Computed values

tetragonal FrTl2NbS4 (I-42m, #121) by r2SCAN+D3(BJ)-ATM => calculated energy band gap 2.78 eV
Al6N2PAs3 (P3m1), on the lattice of Ga6N2PAs3 by GGA-PBEsol => calculated energy band gap 0.00 eV
orthorhombic NbNiCu2 (Pmmn, #59) by HSEsol => calculated energy band gap 0.00 eV
Ruddlesden-Popper dibarium stannate, -1.6% biaxial strain in the (001) plane by WC => calculated energy band gap 2.88 eV
phenacite-type trigermanium tetranitride by HSE => calculated energy band gap 3.72 eV
cubic CrPb4 (Im-3m, #229) by HSE (remark: not the ground state) => calculated energy band gap 0.00 eV
rhombohedral MgLa2SnO6 (R-3, #148) by GGA-PBEsol => calculated energy band gap 4.20 eV
tetragonal K2HgSe2 (I4/mmm, #139) by sX-LDA => calculated energy band gap 1.96 eV
MgCd2Te3 (Cmc21), on the lattice of MgHg2Te3 by HSE => calculated energy band gap 2.13 eV
rhombohedral Na2BaSnCl6 (R3, #146), on the lattice of Na2SrSnCl6 by HSE => calculated energy band gap 4.75 eV
tetragonal Co2HfSi2 (I4/mmm, #139) by HISS+SOC => calculated energy band gap 0.00 eV
orthorhombic BaSrMg2SeS3 (Pmm2, #25) by MS1 => calculated energy band gap 2.68 eV
orthorhombic bismuth metasilicate (Cmc21, #36), -1% biaxial strain in the (100) plane by revTPSS => calculated energy band gap 2.98 eV
gamma''-NbNi3 (I4/mmm, #139), +2% uniaxial strain along [001] by MS-PBEl => calculated energy band gap 0.00 eV
PNO2F6 (C2/m) by HISS => calculated energy band gap 6.90 eV
tetragonal ScPt2Cd (I-4m2, #119), on the lattice of ScPt2In by AM05 => calculated energy band gap 0.00 eV
rhombohedral Ga4AlBN6 (R3, #146), at 2 GPa by DD-PBE0+SOC => calculated energy band gap 4.43 eV
zinc blende magnesium selenide (F-43m, #216), +2% biaxial strain in the (110) plane by DD-r2SCANH => calculated energy band gap 4.20 eV; vs experimental value: unstrained MgSe (zinc blende, F-43m): band gap = 4.05 eV (300 K)
monoclinic CoAlSi (P21/m, #11) by HSE => calculated energy band gap 0.00 eV
tetragonal Ag2CdSnSe4 (I-42m, #121) by HSE => calculated energy band gap 0.72 eV
rhombohedral chromium sesquiselenide (R-3c, #167) by r2SCAN+rVV10 (remark: doubtful: the gap is so narrow that the bands may be crossed or inverted) => calculated energy band gap 0.06 eV
trigonal Zr3PtSe8 (P-3m1, #164), at 1.5 GPa by optB86b-vdW => calculated energy band gap 0.00 eV
Nb3Co (Pm-3n) by r²SCAN => calculated energy band gap 0.00 eV
trigonal In2ZrCl6 (P-3m1, #164) by DD-r2SCANH => calculated energy band gap 4.51 eV